First-principles data

Task: estimate the LAK on r²SCAN geometries result for an O atom (bonded to 3 Ga; 2.55 Å from the defect) at an O vacancy holding one H (charge +1; as H on metal; the missing O was bonded to 3 Ga; nearest metals Ga at 1.9 Å, Ga at 2.2 Å, Ga at 2.6 Å, Ga at 2.7 Å and Ga at 2.9 Å) in amorphous Ga2O3 (remark: such values missed their lab check; a learned potential made the glass).
Answer: quadrupole coupling C_Q of ¹⁷O 4.73 MHz

Task: estimate the BEEF-vdW on rev-vdW-DF2 geometries result for an ordered monolayer of the sulfonic acid C18H38O3S (R-SO3H → RSO3* + ½ H2, R = octadecyl) on pristine Ag(111) (3.97 molecules/nm², 2 per cell) (remark: this kind of calculation missed its lab check; such changes were mostly too negative).
Answer: change in work function on coating -0.80 eV

Task: estimate the DFT-r2SCAN result for a freestanding (0001) thin film (t = 3.94 nm) of hexagonal Ti [#194] (17 atomic layers thick, [11-20] transport at 300 K, states projected onto atom-centered spheres) (remark: magnetic here, unlike the bulk, perhaps spuriously; functionals differ widely on its moments).
Answer: share of the ballistic conductance carried by surface states (over 75% of their weight within 5 Å of the surface) 4 %

Q: What does RPBE//r²SCAN+rVV10 give for the reaction Al(CH3)2* → AlCH3* + CH3* (decomposition of an adsorbed fragment; the group's CH3 moves to a surface Ga atom that is two bonds from its site, and its Al atom bonds to a surface As atom that is bonded to its site) at a threefold atom at the trench's edge and the dimer atom that it bears (Ga-CH3 and As-Al(CH3)2) on β2(2×4) GaAs (001) slab with an otherwise bare surface (2.55 nm² slab cell) (remark: r2SCAN+rVV10 missed its lab check on barriers; the surface rearranged as it relaxed)?
A: The activation barrier is 1.21 eV and the reverse barrier is 0.65 eV.

Q: What does RPBE//r²SCAN+rVV10 give for the etch step (*Ge)2(*SiCl)GeCl → the surface without it + GeCl2(g) (GeCl2 leaving, with its neighbour's Cl; once the site has reacted with 1 Cl2) on bare Si0.5Ge0.5(100) in the p(2×2) buckled-dimer reconstruction (periodic slab with a lateral area of 1.22 nm²) (remark: not checked against measurements; one random arrangement of the alloy; other bonds change too)?
A: The reaction energy (to the separated products, at the best site found) is 3.12 eV.

Q: What does PBE0-D3(BJ)/SMD//B3LYP-D4 with 12 explicit outer waters give for the aqueous half-reaction [WO2F(OH)2(H2O)]⁻ + e⁻ ⇌ [WOF(OH)4]²⁻ (remark: the method's mean absolute error on like measurements is 0.19 V)?
A: The standard reduction potential vs SHE is -1.08 V.

Task: estimate the optB88-vdW//rev-vdW-DF2 result for the reaction Ni(CH2CHCH2)2* → Ni(CH2CHCH2)* + CH2CHCH2* on Ni/Si-terminated NiSi(111) precovered with 1.7 CH2CHCH2 per nm² (1.16 nm² cell) (remark: the same calculation in rev-vdW-DF2 missed its lab check on clean surfaces' barriers; the layer rearranges into a higher form than its reference, and a lower one may exist; it binds differently on the clean surface).
Answer: energy of the transition state less that on the clean surface, both relative to the gas 0.55 eV

Q: What does transition-state theory with Eckart tunneling on r²SCAN-D4//ωB97X-D3(BJ) give for the metathesis reaction TaH2I3 + SiH4 → TaH3I2 + SiH3I in the gas phase (remark: not checked against measurements)?
A: The log10 of the rate constant in cm³ molecule⁻¹ s⁻¹ (100 °C, high-pressure limit) is -25.9, the log10 of the rate constant in cm³ molecule⁻¹ s⁻¹ (200 °C, high-pressure limit) is -23.3, the log10 of the rate constant in cm³ molecule⁻¹ s⁻¹ (300 °C, high-pressure limit) is -21.6 and the log10 of the rate constant in cm³ molecule⁻¹ s⁻¹ (400 °C, high-pressure limit) is -20.4.

Q: What does PBE0-D3(BJ)/SMD//B3LYP-D4 give for the aqueous cleavage of the In-O bond of InCl2(H2O)-OIn(OH)2(H2O) (a cluster model of In2O3) by OH⁻ (3 further explicit waters, etchant at 1 mol/L, hydrolysis) (remark: this method missed its lab check; the change with temperature is unreliable; the metal has fewer neighbors than in many solids, so may react far more easily than its film; the metal may hold too few waters; ωB97M-V's barriers on metals are below measured ones; forms with a further bridge, which can be much lower, were left out)?
A: The log10 of the Eyring rate per bond in s⁻¹ (80 °C, 1 mol/L of etchant) is 9.5.

Q: What does HSE06 on r²SCAN geometries give for a Zn atom (bonded to 4 O; 3.64 Å from the defect) at an O vacancy with one H 3.5 Å away (charge -1; as H on metal; the missing O was bonded to 1 In, 1 Ga and 1 Zn; the metals nearest to the vacant site are Zn at 1.7 Å, In at 1.9 Å, In at 2.4 Å, Zn at 3.3 Å and In at 3.4 Å) in non-crystalline In–Ga–Zn oxide with [In]:[Ga]:[Zn] = 2:1:2 (remark: such values missed their lab check; a learned potential made the glass; it may ionize in a larger cell; metals trap two of the electrons, and in HSE06 such forms are almost never as stable as charge +1)?
A: The quadrupole coupling C_Q of ⁶⁷Zn is 26.5 MHz.

Task: estimate the r²SCAN on r²SCAN+rVV10 geometries result for one He atom in Y2Si2O7 in non-crystalline form (most favorable site in one cell, center to nearest glass atom 2.57 Å before insertion, shortest contact after insertion 2.59 Å for He–O) (remark: not checked against measurements; a learned potential made the glass).
Answer: solution energy (from the free gas, negative if bound) 0.10 eV

Q: What does harmonic transition-state theory on RPBE//rev-vdW-DF2 give for the elementary step Al(C2H5)F* + * → Al(C2H5)* + F* on Ni2Al3(10-11) with Al termination?
A: The log10 of the forward rate constant in s⁻¹ (200 °C) is 11.5, the log10 of the forward rate constant in s⁻¹ (300 °C) is 11.7, the log10 of the forward rate constant in s⁻¹ (400 °C) is 11.8 and the log10 of the backward rate constant in s⁻¹ (300 °C, per site at unit coverages) is 8.6.

Q: What does DFT-r2SCAN give for a freestanding (101) thin film (t = 0.39 nm) of tetragonal tantalum silicide Ta2Si [#140] (6 atomic layers thick, Ta surface and Si subsurface layers on each side, 0.34 Å apart before relaxation)?
A: The density of states at the Fermi level is 0.841 states/(eV atom).

Q: What does r²SCAN+rVV10 give for one Br atom on free-standing graphene with a divacancy whose 4 rim atoms are replaced by N (remark: r2SCAN+rVV10 missed the one such barrier measured; the atom probably desorbs more easily than it passes)?
A: The barrier to pass through the sheet from where it lands is 3.44 eV.

Q: What does LAK on r²SCAN geometries give for a Zn atom (bonded to 4 O; 2.98 Å from the defect) at interstitial H (charge -1; as a hydroxyl; nearest metals Zn at 2.5 Å, Ga at 2.7 Å, Zn at 2.7 Å, In at 2.9 Å and In at 2.9 Å) in non-crystalline In–Ga–Zn oxide with [In]:[Ga]:[Zn] = 2:1:3 (remark: such values missed their lab check; a learned potential made the glass; it may ionize in a larger cell; metals trap two of the electrons, and in HSE06 such forms are almost never as stable as charge +1; includes a lasting rearrangement of the glass)?
A: The quadrupole coupling C_Q of ⁶⁷Zn is 33.6 MHz.

Task: estimate the harmonic transition-state theory on optB88-vdW//rev-vdW-DF2 result for RuOF4* → RuOF3* + F* on Ru(0001) already carrying 9.8 × 10¹⁴ O adatoms/cm² (simulation cell of 1.02 nm² in the surface plane) (remark: the same calculation in rev-vdW-DF2 missed its lab check on clean surfaces' barriers; the barrier may be too high, as the path starts above the reactants' lowest state; the layer rearranges into a higher form than its reference, and a lower one may exist; the path may rise further; only an estimate, as no saddle converged; may be too fast, as any rise to the separated fragments isn't counted).
Answer: log10 of the reaction probability per collision from the gas (300 °C, if the layer doesn't block it) 0.0

Q: What does DFT (LDA) give for magnesium and molybdenum co-doped tetragonal-phase ZrO2 (P42/nmc), at 6.25% and 6.25% of cation sites, respectively (unstressed, disorder represented by a single Zr28Mg2Mo2O64 quasirandom cell) (remark: not checked against measurements; the tetragonal cell is distorted, and is tetragonal only on average; the cell is held, and may deform if free)?
A: The mean optical permittivity is 5.61.

Task: estimate the ωB97X-D3(BJ) result for the HfF3 + GeH3F abstraction channel of the gas-phase HfF4 + GeH3 reaction.
Answer: Hirshfeld charge on the Hf in the first product 0.85 e, Ge-F distance (new bond in the second product) 1.75 Å, Ge-F Mayer bond order (new bond in the second product) 0.92 and Hirshfeld charge on the Ge in the second product 0.41 e

Task: estimate the DFT-HSE06 result for N_O near the interface of the SiO2-capped polar faces of Al0.25Ga0.75N (2.1 Å into a-SiO2, interface 2 = N-face (000-1) Al0.25Ga0.75N in contact with SiO2, site bonded to 1 Ga + 1 Si) (remark: one site in one model).
Answer: net spin moment (charge state +2) 1 μB, length of the N atom's shortest bond, to O (charge state +2) 1.330 Å, intrinsic atomic orbital (IAO) charge of the N atom (charge state +2) -0.28 e and largest Hirshfeld spin of one atom, on N (charge state +2) 0.57 μB

Q: What does DFT-HSE06 give for oxygen vacancy in amorphous In–Zn–O (In:Zn = 1:3) (153-atom cell, configuration 1) (remark: a learned potential made the glass; not checked against measurements; the RPA puts such levels lower in energy)?
A: The transition level below conduction band (+2/0, between each charge's most stable site) is -0.47 eV.

Task: estimate the DFT-r2SCAN result for substitutional Bi in cubic Mo [#229] (remark: not checked against measurements).
Answer: solution energy (against bulk Bi) 2.36 eV

Q: What does DFT-r2SCAN give for Si-doped GaSb (F-43m, 6.25% of Sb sites substituted, 1.1×10²¹ cm⁻³) (periodically arranged neutral impurities, cell dimensions from r2SCAN+rVV10 for the undoped crystal, no spin-orbit interaction) (remark: not checked against measurements)?
A: The Fermi level below the valence band edge is 0.380 eV and the Fermi level below the conduction band edge is 0.889 eV.

Task: estimate the PBEsol on rescaled r²SCAN geometries result for one Br atom captured by the Co monovacancy in cubic Co-Al compound CoAl [#221] (Br coordinated by 8 Al and 6 Co, vacancy formation energy included, Br from HBr releasing H2, removed Co referenced to elemental Co) (remark: not checked against measurements; run without spin, though r2SCAN would give the crystal moments).
Answer: solution energy (without zero-point energy) 5.71 eV and solution energy (with zero-point energy from r2SCAN) 5.71 eV

Q: What does HSE06-D3(BJ)//r²SCAN+rVV10 give for the reaction Ge-H* + SiCl4 → Ge-Cl* + SiHCl3 (ligand's swap with surface hydrogen) on H-terminated Ge(100)-(2×1) with one H per dimer atom (1.28 nm² slab cell) (remark: not checked against measurements)?
A: The activation barrier (from the adsorbed state) is 1.43 eV, the transition-state energy (relative to the separated reactants) is 0.93 eV, the reverse barrier (from the adsorbed products) is 1.35 eV and the overall barrier (largest rise from any state to a later one, desorption included) is 1.43 eV.

Q: What does r²SCAN on HSE06 geometries give for a Re dopant on a Si site in 4H-SiC (4H polytype, charge 0, spin 1/2, on the hexagonal site of Si, about Cs symmetry, nucleus: C with 3 Si at 1.88 Å and 1 Re at 2.00 Å, 2.0 Å from the atom with the most spin, mean of 3 alike) (remark: a mean over unlike nuclei or directions; in a test radical the isotropic part was over 25% off the all-electron value)?
A: The isotropic ¹³C hyperfine coupling a is -9.48 MHz and the axial ¹³C hyperfine coupling b (A∥ = a + 2b) is 1.63 MHz.

Task: estimate the DFT-r2SCAN result for N on O's site in amorphous In-Ga-Zn oxide (In:Ga:Zn = 2:2:1) (at an O site originally bonded to Ga at 1.85 Å, Ga at 1.86 Å, In at 2.25 Å) (remark: a learned potential made the glass; not checked against measurements, and a related check on crystals missed; a single hole may be bound too weakly; one site in one model; includes a lasting rearrangement of the glass).
Answer: effective correlation energy U 0.13 eV

Task: estimate the r²SCAN ΔSCF on r²SCAN+rVV10 geometries result for a C atom (in C2H5; bonded to 2 H and C, and to 3 Ni of the surface) of the adsorbed product of the step ZnEt2 → ZnEt* + Et* on pristine Ni(111) (adsorption density 1.20 nm⁻²) (remark: not checked against measurements; the product may have lower forms).
Answer: core-level C 1s binding-energy shift (relative to C bonded to 3 H and C in gaseous ZnEt2, after adding the adsorbate-free surface's work function) -1.41 eV, initial-state part of the C 1s shift (relative to C bonded to 3 H and C in gaseous ZnEt2, after adding the adsorbate-free surface's work function) 2.37 eV and final-state (screening) part of the C 1s shift (relative to C bonded to 3 H and C in gaseous ZnEt2, after adding the adsorbate-free surface's work function) -3.78 eV

Task: estimate the r²SCAN+rVV10 result for the reaction P=O + H2 → P(H)-OH of one molecule with one P=O bond in borophosphosilicate glass with three B and two P to 14 Si (modelled as Si28B6P4O75) (at one 1.45 Å bond picked as typical, with the attacked P bonded to O at 1.45, O at 1.57, O at 1.57 and O at 1.58 Å, and the double bond's O to 1 P, with the molecule beside it, before it reacts) (remark: the glass is a bond-switching model).
Answer: distance from the attacked P to the double bond's O 1.45 Å, distance from the attacked P to the molecule's attacking H 3.34 Å, distance from the molecule's attacking H to the transferred H 0.75 Å and distance from the double bond's O to the transferred H 2.47 Å

Q: What does DFT-r2SCAN give for a free-standing 0.71 nm thick (110) film of Al3Zr [I4/mmm] (D023 structure, 5 atomic layers, both faces Al-terminated) (remark: this method missed its lab check on elements' work functions)?
A: The work function is 4.12 eV.

Q: What does ωB97M-V/SMD//B3LYP-D4 give for the aqueous oxidation of the Ge-Ge bond of GeH2(GeH3)-GeH3 (a cluster model of germanium) by H2O2 (no further explicit waters, etchant at 1 mol/L, one-step oxidation) (remark: this method missed its lab check)?
A: The electronic energy of the reactant complex relative to the separated reactants is -15.2 kJ/mol and the electronic energy of the product complex relative to the separated reactants is -371.7 kJ/mol.

Q: What does DFT-r2SCAN give for Mo diffusion by exchange with a vacancy in hexagonal niobium silicide NbSi2 [#180] (substitutional on the Nb site, paired with a Nb vacancy, chemical potentials limited by the elemental phases or spontaneous vacancy formation, competing compounds neglected) (remark: this method missed its lab check; an upper bound; diffusion in real samples may be far faster)?
A: The activation energy of diffusion with equilibrium vacancies (Nb-rich) is 8.95 eV and the activation energy of diffusion with equilibrium vacancies (Si-rich) is 7.35 eV.

Task: estimate the DFT-HSE06 result for interstitial P in sphalerite (ZnS).
Answer: distance from the P atom to its nearest neighbour, S (charge +3) 2.13 Å, distance from the P atom to its nearest neighbour, S (charge +1) 2.15 Å, distance from the P atom to its nearest neighbour, S (charge 0) 2.04 Å and distance from the P atom to its nearest neighbour, S (charge -1) 2.08 Å